Simulation summary

| Formula | Space group | System | Functional | Result |
|---|---|---|---|---|
| CaAuTl | P-62m | - | PET-OMAD, Reuss's bound at 300 K, on a structure that the potential relaxed and DFT didn't | Reuss bulk modulus at room temperature from a machine-learning interatomic potential 39.5 GPa |
| As2BaZn4 | No. 65 | - | r2SCAN+rVV10, from the optical spectrum | free-carrier plasma frequency ω_p 3.99 eV |
| IMg2Sb | No. 166 | - | HSE06 | computed min. direct gap 2.41 eV |
| SrPtAs | P213 | - | PBEsol | magnetization M 0.00 μB per atom |
| AgHgNO3 | No. 187 | - | HSE06+D3 | heat of formation -0.13 eV per atom |
| CaMgPd | No. 189 | wavelength: 633, thickness: 10 | r2SCAN, from the optical spectrum | free-carrier plasma frequency ω_p 4.36 eV |
| N3OTi4 | No. 221 | - | PBEsol | smallest principal value of the phonon-limited resistivity tensor at room temperature 22.98 micro-ohm cm; resistivity anisotropy ρ_max/ρ_min 1.00; 300 K nanowire resistivity for a square cross section 8 nm on a side 27.8 micro-ohm cm |
| PaSi3 | No. 221 | - | r2SCAN | heat of formation -0.34 eV per atom |